- H-transfer step from adsorbed SiHCl₂ to the Rh(100) surface, SiHCl₂* → SiCl₂* + H*: optB88-vdW//rev-vdW-DF2 (remark: the same calculation in rev-vdW-DF2 missed its lab check; the saddle is mainly another motion than the bond's breaking) E_TS − E_IS, with the adsorbed reactant as initial state 0.11 eV
- acetic acid-induced Ga–As scission in Ga(OH)₂(H₂O)-AsH₂ (a cluster mimicking GaAs) in aqueous medium, extra explicit waters: 3, etchant: 1 M, path: new group binds to the metal first: PBE0-D3(BJ)/SMD//B3LYP-D4 (remark: this method missed its lab check; the metal has fewer neighbors than in many solids, so may react far more easily than its film; the metal may hold too few waters; ωB97M-V's barriers on metals are below measured ones) overall free-energy barrier ΔG‡ (25 °C, largest climb from the reactants or any earlier minimum) 64.7 kJ/mol, decadic logarithm of the Eyring–Polanyi rate per bond in s⁻¹ at 25 °C with etchant at 1 mol dm⁻³ 1.5
- a-InGaZnO (In:Ga:Zn = 3:1:1), O atom (bonded to 2 In and 1 Ga; 3.73 Å from the defect) at an O vacancy (charge +2; the missing O was bonded to 2 In and 1 Ga; nearest metals Ga at 1.7 Å, In at 2.1 Å, In at 2.3 Å, In at 3.2 Å and Ga at 3.3 Å): LAK on r2SCAN geometries (remark: such values missed their lab check; a learned potential made the glass) ¹⁷O quadrupolar coupling constant C_Q 5.35 MHz
- amorphous In-Ga-Zn oxide (In:Ga:Zn = 2:3:1), Ga atom (bonded to 5 O; to 4 O without the defect; 2.52 Å from the defect) at interstitial H (charge +1; as a hydroxyl; nearest metals Ga at 2.5 Å, In at 2.6 Å, In at 2.8 Å, In at 2.8 Å and In at 3.1 Å): HSE06 on r2SCAN geometries (remark: such values missed their lab check; a learned potential made the glass) ⁷¹Ga quadrupolar coupling constant C_Q -24.2 MHz
- reaction Ru(C6H6)(chd)* → Ru(cyclo[CH2CHCHCHCHCH])(C6H6)* + H* on Al-terminated RuAl(100) precovered with 4.3 C2H5 per nm², 1.61 nm² cell, chd: 1,3-cyclohexadiene: RPBE//rev-vdW-DF2 (remark: the reactant is unbound in this method, so this means little) E_TS − E_IS, with the adsorbed reactant as initial state 1.41 eV
- a Ge vacancy near the interface of HfO2 on Ge(001), 3.2 Å into the Ge from interface 1, the upper (001) face of Ge against HfO2, at a site bonded to 4 Ge: TASK (remark: one site in one model; includes a wider rearrangement of the stack; not converged with the cell's size; an unsure charge correction; the same calculation in HSE06 missed its lab check) U_eff = E(q+1) + E(q−1) − 2E(q) at q = 0 -0.11 eV
- vitreous La₂Si₂O₇, reaction Si-O + H2S → Si-SH + H-O of one molecule with one Si-O bond, single site picked for low TS energy, d(Si–O) = 1.61 Å, attacked Si coordination 4 O, leaving O coordination 1 Si + 2 La, angles to the bond at that O = 99°, 109°: PBE0-D3(BJ) on r2SCAN+rVV10 geometries (remark: not checked against measurements; a learned potential made the glass; other bonds change too; the search is unsure in glasses with a metal) pre-reactive complex energy relative to the separated reactants (free molecule and empty glass) 0.91 eV
- bare wurtzite ZnO(101̄0), ordered monolayer of the thiol C12H23F3S (R-SH → RS* + H*, R = 12,12,12-trifluorododecyl, H* on a surface anion), 1-molecule cell, 2.98 molecules/nm²: r2SCAN+rVV10 on rev-vdW-DF2 geometries (remark: not checked against measurements) monolayer formation energy per molecule from the uncoated substrate and the vapor (negative values favorable) -3.06 eV
- (2×1)-reconstructed Ge(100) surface with each dimer atom capped by a single H, etch step Br2(g) → Br (on a further H) + Br (on the site's own Ge and its neighbour Ge), with the surface's Ge-Ge (the named bond) and Ge-H parted, which frees HBr (the first reaction of Br2 near the Ge-Ge dimer bond of (*Ge)2(*GeH)GeBr), 1.28 nm² surface cell: r2SCAN+rVV10 (remark: this method missed its lab check on barriers; another bond may react more easily) activation barrier relative to the adsorbed reactants 0.35 eV, relative TS energy (separated reactants = 0) -0.08 eV, reverse barrier 1.07 eV
- T-phase (P42/nmc) HfO₂ (101) film with 5 layers of metal ions and vacuum on both sides, indexed with a = 3.6 Å, b = 3.6 Å, c = 5.2 Å, 4 × (O → NH) per 45 Å² on each surface: r2SCAN+rVV10 (remark: not checked against measurements; the bare film is only metastable; it may have no barrier to the lower form; sensitive to the arrangement of H; only metastable) IE shift vs. bare film (from bulk E_v, avg. of both faces) -1.64 eV
- Ta2AlC in P63/mmc, Be migration by the vacancy mechanism, on Al's site, paired with a vacancy of Al: PBEsol on r2SCAN geometries (remark: the same calculation in r2SCAN missed its lab check; diffusion in real samples may be far faster) E_a for diffusion, equilibrium c_v, vs. bulk Al 3.77 eV
- beta-gallium oxide in C2/m, Gd_{Ga}, neutral defects on octahedrally coordinated Ga sites at 1×10²⁰ cm⁻³: r2SCAN + T-matrix and Boltzmann transport (remark: this method missed its lab check) average phonon-defect scattering rate at 1.5 THz due to the mass difference only 0.92 ns⁻¹, average phonon-defect scattering rate at 2 THz due to the mass difference only 4.6 ns⁻¹, average phonon-defect scattering rate at 3 THz due to the mass difference only 50 ns⁻¹, average phonon-defect scattering rate at 4 THz due to the mass difference only 48 ns⁻¹, average phonon-defect scattering rate at 6 THz due to the mass difference only 23 ns⁻¹
- the reaction CH2CH* → CH2* + CH* on Ir(100): harmonic transition-state theory on rev-vdW-DF2 (remark: this method missed its lab check on barriers) 200 °C forward rate constant, log10(k/s⁻¹) 3.6, 300 °C forward rate constant, log10(k/s⁻¹) 5.3, 400 °C forward rate constant, log10(k/s⁻¹) 6.5, lg(k_rev/s⁻¹) at 300 °C, site-normalised, unit coverages 1.5
- EtOH adsorbed on a free monolayer of MoSe2, associative (non-dissociative) adsorption at 0.66 nm⁻²: r2SCAN+rVV10 shortest nonbonded distance from O of the adsorbed species to Se of the substrate surface 3.35 Å
- zinc at the (0001)/(0001) ruthenium–titanium coincidence interface, areal solute density 1/1.01 nm⁻², commensurate 16:13 surface cells, θ = 13.9°, ε(Ti) = 2.2%, 2.2%: r²SCAN (remark: not checked against measurements; an idealized interface, with no sites tried inside the Ti) solute binding energy at the most stable site relative to a substitutional site in bulk Ru, negative if bound -0.55 eV
- one Ar atom on free-standing graphene with a Stone-Wales defect, at the transition state for passing through: r2SCAN+rVV10 (remark: bonds of the sheet break open) energy cost of deforming the sheet 8.93 eV, net spin moment 0.00 μB